Q: What does r2SCAN+U+rVV10 give for Fe14O21·3H2O (C2, monoclinic)?
A: The energy gain of the FM state over the most stable alternative spin configuration is -256 meV per magnetic atom.

Task: estimate the r2SCAN+U result for SrCo6O11 (P6_3/mmc, hexagonal).
Answer: energy gain of the FM state over the most stable alternative spin configuration -4.9 meV per magnetic atom

Task: estimate the r2SCAN+U result for Li10Fe6V(PO4)8 (P1) (remark: the magnetic order is undecided).
Answer: energy gain of the FM state over the most stable alternative spin configuration -14 meV per magnetic atom

Q: What does DFT-r2SCAN give for ScZr3Fe3RuSn4 (Pm, monoclinic)?
A: The energy gain of the FM state over the most stable alternative spin configuration is -74 meV per magnetic atom.

Task: estimate the r2SCAN+U+rVV10 result for CdMnGeO4 (Pnma).
Answer: energy gain of the FM state over the most stable alternative spin configuration -9 meV per magnetic atom

Q: What does r2SCAN+rVV10 give for K3Mn5Al2TiO16 (P1) (remark: the magnetic order is undecided)?
A: The energy gain of the FM state over the most stable alternative spin configuration is -21 meV per magnetic atom.

Q: What does r2SCAN+U give for MnScThO5 (P-1, triclinic) (remark: the magnetic order is undecided)?
A: The energy gain of the FM state over the most stable alternative spin configuration is -12 meV per magnetic atom.

Task: estimate the r2SCAN+U+rVV10 result for Co5TeO7 (P21).
Answer: energy gain of the FM state over the most stable alternative spin configuration -80.4 meV per magnetic atom

Task: estimate the DFT-r2SCAN result for BiRuO3(OH)2 (Cc, monoclinic).
Answer: energy gain of the FM state over the most stable alternative spin configuration -145 meV per magnetic atom

Task: estimate the DFT-r2SCAN result for BiFeO3 (Cc, monoclinic).
Answer: energy gain of the FM state over the most stable alternative spin configuration -209 meV per magnetic atom

Task: estimate the DFT-r2SCAN result for BaPbAc2Ni2Ru2O12 (R-3) (remark: the magnetic order is undecided).
Answer: energy gain of the FM state over the most stable alternative spin configuration -1 meV per magnetic atom

Q: What does DFT-r2SCAN give for Ca3CrO4 (Pmmm, orthorhombic)?
A: The energy gain of the FM state over the most stable alternative spin configuration is -322 meV per magnetic atom.

Q: What does r2SCAN+U give for Gd2MnCrO6 (P2_1/c, monoclinic)?
A: The energy gain of the FM state over the most stable alternative spin configuration is -14 meV per magnetic atom.

Task: estimate the r2SCAN+U+rVV10 result for NiW2O7 (P-1, triclinic).
Answer: energy gain of the FM state over the most stable alternative spin configuration -4 meV per magnetic atom

Q: What does DFT-r2SCAN give for MnIrAs (F-43m, cubic)?
A: The energy gain of the FM state over the most stable alternative spin configuration is 41 meV per magnetic atom.

Task: estimate the DFT-r2SCAN result for SrMn3HfN5 (Cmcm).
Answer: energy gain of the FM state over the most stable alternative spin configuration -169.9 meV per magnetic atom

Task: estimate the DFT-r2SCAN result for Nb6Mn6BeSi3As2 (P3, trigonal).
Answer: energy gain of the FM state over the most stable alternative spin configuration -35 meV per magnetic atom